Calculated properties

Al1 As1 La6 (P4/mmm, tetragonal) / DFT-PBE / volume 30 Å³ per atom
Co1 Cu1 (R-3m, rhombohedral) / PET-OMat-S (machine-learned potential) / volume 11 Å³ per atom